DFT results

Ga2AlBAs4 [R3m, #160], (11-20) surface, 9.6 Å film | r2SCAN | ionization potential (IP) 5.21 eV
Fe3Pd2 [P4/mmm, #123], Pt(Pd) (site 2 of 2), 25% Pt | r2SCAN | average DOS within approximately ±0.4 eV of the Fermi level 0.625 states/eV per atom | spin polarisation of the electronic states near the Fermi level -61.92 % | total magnetization of the cell 19.66 μB | largest on-site spin moment 3.302 μB
ZrNiCuZn [F-43m], neutral Ni vacancy, 32-atom cell, from the pure elements | HSE06 (remark: doubtful: it includes the strain energy of another functional's geometry) | formation enthalpy 0.96 eV
Ga3AlAs4 [P3m1] | r2SCAN | a 3.998 Å | unit-cell parameter c 26.35 Å
FePd2Zn, (110) film, about 8 Å thick, with Ga for the outermost Zn | PBEsol | calculated band gap 0.00 eV
AlB2-type BaGa2 | LDA | average DOS within approximately ±0.4 eV of the Fermi level 0.645 states/eV per atom
MgCoCuO4 [Imma, #74], neutral Vac(Co), 28-atom cell, from the pure elements | r2SCAN | formation enthalpy 6.32 eV
BaYNO [Pca21, #29], (1 0 0) surface, 3.6 Å film | mBEEF | calculated band gap 1.08 eV